DFT results

[HSE06] Na2PtC6N6 (space group P-31m, #162), +1.5% biaxial strain parallel to (0001), zero out-of-plane strain: mean distance to the nearest neighbour = 1.403 Å, shortest distance from C to its first shell of neighbours = 1.156 Å, longest distance from C to its first shell of neighbours = 1.156 Å
[r2SCAN] Sc5Bi4Te (space group Immm), on the lattice of Sc5Bi4Se: mean distance to the nearest neighbour = 2.946 Å, mean distance from the Te site to its 6 nearest neighbours = 2.964 Å
[HSE06] ordered Sn0.5Ge0.5Se0.125S0.125Te0.75 (space group Pm, #6), +2% biaxial strain parallel to (001), zero out-of-plane strain: mean distance to the nearest neighbour = 2.872 Å, shortest distance from Sn to its first shell of neighbours = 2.711 Å, longest distance from Sn to its first shell of neighbours = 3.477 Å
[r2SCAN] tungsten (space group Fd-3m, #227), +2.25% biaxial strain parallel to (001), zero out-of-plane strain: mean distance to the nearest neighbour = 2.776 Å, shortest distance from W to its first shell of neighbours = 2.631 Å, longest distance from W to its first shell of neighbours = 3.235 Å
[HSE06] Ag2O3 (space group Fdd2), +2.25% shear strain between [010] and [001]: mean distance to the nearest neighbour = 1.960 Å, shortest distance from Ag to its first shell of neighbours = 1.938 Å, longest distance from Ag to its first shell of neighbours = 2.043 Å
[PBEsol] ScCo2Ga (space group Cmcm, #63), at the lattice parameters of ScPt2Ga: mean distance to the nearest neighbour = 2.576 Å, mean distance from the Co site to its 9 nearest neighbours = 2.786 Å
[HSE06] CaTl2Se2O8 (space group R-3m, #166), at the lattice parameters of SrTl2Se2O8: mean distance to the nearest neighbour = 1.831 Å, mean distance from the Ca site to its 6 nearest neighbours = 2.503 Å
[r2SCAN] TlAlPAs (space group Pmm2, #25), at the lattice parameters of InAlPAs: mean distance to the nearest neighbour = 2.471 Å, mean distance from the Tl site to its 4 nearest neighbours = 2.583 Å
[HSE06+D3] HfSn4Se10 (space group P-3m1, #164), uniaxial strain ∥ [1-100]: -4.5%, transverse dimensions constant: mean distance to the nearest neighbour = 2.640 Å, shortest distance from Hf to its first shell of neighbours = 2.633 Å, longest distance from Hf to its first shell of neighbours = 2.665 Å
[HSE06] cubic pyrochlore calcium pyrotantalate, +2% biaxial strain parallel to (001), zero out-of-plane strain: mean distance to the nearest neighbour = 2.071 Å, shortest distance from Ta to its first shell of neighbours = 1.985 Å, longest distance from Ta to its first shell of neighbours = 1.999 Å
[HSE06] Ba2Cu2ZnO2S2 (space group I4/mmm, #139), at the lattice parameters of Sr2Cu2ZnO2S2: mean distance to the nearest neighbour = 2.319 Å, mean distance from the Ba site to its 4 nearest neighbours = 2.651 Å
[PBEsol] InCrFCl2 (space group P4/mmm, #123), 120° spiral spin structure: mean distance to the nearest neighbour = 2.436 Å
[r2SCAN] TaNb2WC4 (space group R3m), on the lattice of ZrNb2WC4: mean distance to the nearest neighbour = 2.231 Å, mean distance from the Ta site to its 6 nearest neighbours = 2.244 Å
[r2SCAN] In5Sn2 (space group C2/m), +1.5% uniaxial strain along [100], other dimensions held: mean distance to the nearest neighbour = 3.278 Å, shortest distance from Sn to its first shell of neighbours = 3.236 Å, longest distance from Sn to its first shell of neighbours = 3.468 Å
[r2SCAN] VAu4 (space group C2/m, #12), +3% biaxial strain parallel to (100), zero out-of-plane strain: mean distance to the nearest neighbour = 2.886 Å, shortest distance from V to its first shell of neighbours = 2.906 Å, longest distance from V to its first shell of neighbours = 2.965 Å
[r2SCAN] ZrMo2SiC4 (space group P3m1, #156), +1% biaxial strain parallel to (11-20), zero out-of-plane strain: mean distance to the nearest neighbour = 1.996 Å, shortest distance from Zr to its first shell of neighbours = 2.149 Å, longest distance from Zr to its first shell of neighbours = 2.385 Å
[PBEsol] LuFeNO (space group P4/mmm, #123), 90° spiral spin structure: mean distance to the nearest neighbour = 2.144 Å
[PBEsol] FeTi2S4 (space group F-43m), +3% biaxial strain in the (111) plane, other dimensions held: mean distance to the nearest neighbour = 2.314 Å, shortest distance from S to its first shell of neighbours = 2.239 Å, longest distance from S to its first shell of neighbours = 2.483 Å
[r2SCAN+D3(BJ)] HfZrTaS6 (space group R3, #146), at the lattice parameters of HfZrTaSe6: mean distance to the nearest neighbour = 2.515 Å, mean distance from the S site to its 3 nearest neighbours = 2.552 Å
[HSE06] KInMo2O8 (space group P-3m1), on the lattice of RbInMo2O8: mean distance to the nearest neighbour = 1.891 Å, mean distance from the K site to its 20 nearest neighbours = 3.522 Å
[r2SCAN] Ni3GeSi2 (space group Pmm2, #25), sheared by +4.5% between the [001] and [100] axes: mean distance to the nearest neighbour = 2.324 Å, shortest distance from Ni to its first shell of neighbours = 2.289 Å, longest distance from Ni to its first shell of neighbours = 2.756 Å
[HSE06] bismuth arsenate (space group I41/amd, #141), at the lattice parameters of BiTaO4: mean distance to the nearest neighbour = 1.850 Å
[r2SCAN] LuYAsSb (space group R3m, #160), at the lattice parameters of LaYAsSb: mean distance to the nearest neighbour = 3.055 Å, mean distance from the Lu site to its 6 nearest neighbours = 3.076 Å
[HSE06] KNbO3 (space group Amm2), +4.5% shear strain between [001] and [100]: mean distance to the nearest neighbour = 2.042 Å, shortest distance from Nb to its first shell of neighbours = 1.855 Å, longest distance from Nb to its first shell of neighbours = 2.206 Å
[r2SCAN] ε-Cu3Sn (space group Pmmn), +2.4% uniaxial strain along [010], other dimensions held: mean distance to the nearest neighbour = 2.627 Å, shortest distance from Cu to its first shell of neighbours = 2.595 Å, longest distance from Cu to its first shell of neighbours = 2.998 Å
[r2SCAN+rVV10] GeSSe (space group P63mc, #186), at the lattice parameters of SnSSe: mean distance to the nearest neighbour = 2.556 Å, mean distance from the Ge site to its 6 nearest neighbours = 2.567 Å
[PBEsol] SrPbSSe (space group R3m, #160), at the lattice parameters of SrCaSSe: mean distance to the nearest neighbour = 2.935 Å, mean distance from the Pb site to its 6 nearest neighbours = 2.969 Å
[PBEsol] L12 TiCo3, uniaxial strain ∥ [111]: +2.4%, transverse dimensions constant: mean distance to the nearest neighbour = 2.513 Å, shortest distance from Ti to its first shell of neighbours = 2.513 Å, longest distance from Ti to its first shell of neighbours = 2.553 Å
[r2SCAN] Pt2Al (space group Pnma), +2.4% biaxial strain in the (010) plane, other dimensions held: mean distance to the nearest neighbour = 2.579 Å, shortest distance from Al to its first shell of neighbours = 2.574 Å, longest distance from Al to its first shell of neighbours = 2.979 Å
[r2SCAN] Bi3SbV4O16 (space group P2, #3), +1.6% biaxial strain parallel to (100), zero out-of-plane strain: mean distance to the nearest neighbour = 1.820 Å, shortest distance from V to its first shell of neighbours = 1.661 Å, longest distance from V to its first shell of neighbours = 1.826 Å
[PBEsol] rhombohedral lanthanum chromite, +3% biaxial strain parallel to (10-10), zero out-of-plane strain: mean distance to the nearest neighbour = 2.080 Å, shortest distance from La to its first shell of neighbours = 2.426 Å, longest distance from La to its first shell of neighbours = 2.993 Å
[PBEsol] ordered SnSe0.5Te0.5, nanosheet, at the lattice parameters of Ge2SeTe: mean distance to the nearest neighbour = 2.821 Å, height between the outermost atoms = 3.171 Å, mean distance from the Sn site to its first shell of neighbours = 2.867 Å